DFT results

- Si (Fd-3m) doped with 0.463 at.% substitutional B (2.3×10²⁰ cm⁻³), periodic array of neutral dopants, at the undoped r2SCAN lattice, no spin-orbit coupling: r²SCAN (remark: not checked against measurements) dopant scattering potential for holes (rms matrix element times cell volume, between states 0.39 Å⁻¹ apart and 0.12 eV from the band edge) 43 eV Å³
- 2H-stacked WS$_2$ (P63/mmc) in which tantalum substitutes for 3.12% of the tungsten atoms (impurity density 5.7×10²⁰ cm⁻³), bulk layered crystal, periodic array of neutral dopants, at the undoped r2SCAN+rVV10 lattice, no spin-orbit coupling: LAK on r²SCAN+rVV10 geometries (remark: not checked against measurements) dopant scattering potential for holes (rms matrix element times cell volume, between states 0.57 Å⁻¹ apart and 0.52 eV from the band edge) 97 eV Å³